Computed values

According to r2SCAN, epsilon-Fe2N-type W2C (remark: without LO-TO splitting) has a top zone-centre optical mode of 728 cm^-1.
At the r²SCAN + SOC level, MoTe4Br (space group P-1) (remark: The undoped crystal's own electrons and holes change the coefficient by 10 μV/K or more up to 10¹⁹ per cm³ at 900 K, and the second set's often at heavier doping and lower temperature too. Those values, of which some even have their sign reversed, hang on the gap, and on giving electrons and holes the same relaxation time. r2SCAN usually makes a gap too narrow. HSE06 gives these bands a gap of 1.29 eV) shows an electrical conductivity per relaxation time σ/τ of the undoped material at 600 K of 0.0014 ×10¹⁸ per Ω m s and an electrical conductivity per relaxation time σ/τ of the undoped material at 900 K of 0.047 ×10¹⁸ per Ω m s.